DFT results

compound	space group	method	result	lab value
Mg2CdAs2	P3m1	HSE06 hybrid DFT	calculated lowest direct bandgap 0.95 eV; ρ 4.75 g/cm3	-
NiTiAs	P4/nmm	PBEsol, harmonic	lowest non-acoustic phonon frequency at Γ using the PBEsol functional (negative values denote imaginary modes) 121 1/cm; ω_max(Γ) (PBEsol, no NAC) 292 1/cm; PBEsol-calculated frequency of the lowest-lying cell-doubling phonon (negative for an unstable mode) 63 1/cm; largest imaginary phonon frequency from PBEsol (shown as negative, 0 if none) 0 1/cm; PBEsol highest phonon frequency ω_max 305 1/cm; centroid of the PBEsol phonon density of states 204 1/cm	-
AuPtK3C4	P6_3mc	r2SCAN meta-GGA	magnetization M 0.0 μB/atom	-
AcTaO4	I41/a	an optimally tuned hybrid (PBE-based, with a spin-orbit correction)	min. direct gap minus Eg (optimally tuned hybrid DFT) 0.02 eV	-
CoMn2H5O	I4mm	r2SCAN+rVV10	maximum local magnetic moment 3.87 Bohr magnetons; μ0M 0.00 T; energy advantage of parallel spin alignment over the best alternative arrangement -135.2 meV per magnetic atom	-
CaHfO3 (calcium hafnate)	R3c	r2SCAN meta-GGA	ρ 6.81 g/cm3; signed distance to the hull of all other phases (positive above) 16 meV per atom; cohesive energy 7.03 eV atom⁻¹	-
Rb2GeSe3	C2/m	r2SCAN+rVV10	ρ 3.96 g/cm3; signed distance to the hull of all other phases (positive above) -24 meV per atom; cohesive energy 3.33 eV atom⁻¹	-
SnInLi	P6_3mc	r2SCAN meta-GGA	ρ 5.37 g/cm3; signed distance to the hull of all other phases (positive above) 34 meV per atom; cohesive energy 2.68 eV atom⁻¹; total DOS at the Fermi energy 0.07 per eV per atom	-
Li13Sb3Te2	C2/m	r2SCAN+rVV10	magnetization M 0.0 μB/atom	-
CdSc2S4	Fd-3m	HSEsol	calculated bandgap 1.8 eV	optical gap = 2.3 eV (spinel, optical absorption)
BeHCl	P21/c	HSE06 hybrid DFT	calculated lowest direct bandgap 6.64 eV	-
CdMgSe2	Cmmm	r2SCAN+rVV10	ρ 4.30 g/cm3; signed distance to the hull of all other phases (positive above) 56 meV per atom; cohesive energy 3.18 eV atom⁻¹	-
IrUSi	Pnma	DFT (PBE)	magnetization M 0.0 μB/atom	-
ZrRbCsF6	F-43m	HSE06 hybrid DFT	calculated lowest direct bandgap 9.06 eV	-
NiNaF4	Cmc2_1	r2SCAN linear response, Monte Carlo	AFM transition temperature T_N from linear-response Jij 91 K	-
Li2MnS3	C2/m	r2SCAN meta-GGA	maximum local magnetic moment 2.99 Bohr magnetons; μ0M 0.00 T; energy advantage of parallel spin alignment over the best alternative arrangement -3.3 meV per magnetic atom	-
Ti3CdH	Pm-3m	r2SCAN meta-GGA	ρ 6.00 g/cm3; signed distance to the hull of all other phases (positive above) 40 meV per atom; cohesive energy 3.67 eV atom⁻¹; total DOS at the Fermi energy 0.55 per eV per atom	-
MnBaO2	P2_1/m	r2SCAN+U	maximum local magnetic moment 3.64 Bohr magnetons; μ0M 0.00 T; energy advantage of parallel spin alignment over the best alternative arrangement -206 meV per magnetic atom	-
PtPb2I6	P2_1/c	HSE06 hybrid DFT	calculated bandgap 1.9 eV	-
SnPbCs2	Pmmn	r2SCAN+rVV10	ρ 5.10 g/cm3; signed distance to the hull of all other phases (positive above) 24 meV per atom; cohesive energy 2.43 eV atom⁻¹	-
AgLi4I5	I-4	HSEsol	calculated bandgap 4.5 eV	-
δ-molybdenum mononitride	P6_3mc	r2SCAN meta-GGA	ΔEf -0.5 eV atom⁻¹	MoN (phase not stated): formation enthalpy = -17 kcal/mol, or -0.369 eV/atom
SnLiTeI	P4/mmm	r2SCAN+rVV10	magnetization M 0.0 μB/atom	-
Cs2NaUCl6	Fm-3m	r2SCAN+rVV10	ρ 3.85 g/cm3; cohesive energy 3.99 eV atom⁻¹	-